DFT results

| Crystal | Symmetry | Case | Functional | Remark | Result |
|---|---|---|---|---|---|
| TaNbFe6 | P4/mmm | - | OFR2 | - | N(E) within ~0.4 eV of E_F 0.972 states/eV per atom; electron spin polarization in an energy window around E_F -31.57 %; maximum site-projected spin moment 1.119 μB |
| YAgW2O8 | C2/m | neutral Ag-on-W antisite defect (AgW) (4-fold site), 24-atom host supercell, chemical potentials taken from the elemental phases | WC | doubtful: it includes the strain energy of another functional's geometry | E_form 12.3 eV |
| fluorite-type PtSn2 | - | substitutional Lu impurity at the Pt site (LuPt), substitution level 1/8 | HSE06 | - | N(E) within ~0.4 eV of E_F 0.322 states/eV per atom |
| HfTiTe4 | Imma | (110) surface, 11.0 Å film | WC | doubtful: it includes the strain energy of another functional's geometry | surface energy 0.4 J m-2 |
| Hf2Ge | I4/mcm | substitutional Bi impurity at the Hf site (BiHf), substitution level 1/16 | PBEsol | - | substitution energy 2.3 eV |
| V4WRu | - | (110) thin film, approximately 8 Å thick, with Rh on the outermost Ru sites | LDA | - | total magnetic moment per atom 0.0 Bohr magnetons per atom |
| CrSeI | Pmmn | nanosheet, 2-layer | r2SCAN+rVV10 | - | total magnetic moment per atom 1.0 Bohr magnetons per atom |
| Ta5Mo2 | - | (0001) thin film, ~13 Å thick ({111} of the parent cubic lattice), outermost Ta replaced by W | LDA | - | electron work function 4.4 eV |
| NbCoSi | P4/nmm | - | MACE-MPA-0 (machine-learned potential) | - | bulk modulus B 198 GPa |
| SrCF | C2/m | (010) surface, 10.2 Å film | vdW-DF3-opt1 | - | electron affinity 1.5 eV |
| MoVS3Te | P-6m2 | neutral S-on-Te antisite defect (S_Te), 36-atom host supercell, chemical potentials taken from the elemental phases | r2SCAN+D3(BJ) | - | E_form -1.6 eV |
| CaPd2InGa | - | (100) film, about 9 Å thick (on the ordered crystal's own axes), with Sn for the outermost Ga | HSE06 | - | calculated bandgap 0.0 eV |